{"compound": "Au4Sn2Bi3(010)", "space_group": "C2/m", "system": "slab thickness = 8.4 Å", "method": "r2SCAN+D3(BJ)", "WF [eV]": 4.40}
{"compound": "MgGa2GeN4(100)", "space_group": "I-42m", "system": "slab thickness = 4.6 Å", "method": "r2SCAN+SOC", "WF [eV]": 5.84}
{"compound": "LaIrAs2(11-20)", "space_group": "R-3m", "system": "slab thickness = 8.1 Å", "method": "GAM", "WF [eV]": 3.62}
{"compound": "Ti2MoGe6(001)", "space_group": "C222", "system": "slab thickness = 13.4 Å", "method": "HSE12", "WF [eV]": 3.98}
{"compound": "Mn2Al(110)", "space_group": "I4/mmm", "system": "slab thickness = 9.7 Å", "method": "LDA", "WF [eV]": 4.88}
{"compound": "CaRhN(110)", "space_group": "P4/mmm", "system": "slab thickness = 5.0 Å", "method": "HSE06", "WF [eV]": 3.46}
{"compound": "NiCu4Al2(010)", "space_group": "Cm", "system": "slab thickness = 7.1 Å", "method": "HSE06", "WF [eV]": 4.52}
{"compound": "Ni2CuIn(100)", "space_group": "I4/mmm", "system": "slab thickness = 3.8 Å", "method": "PBEsol", "WF [eV]": 4.57}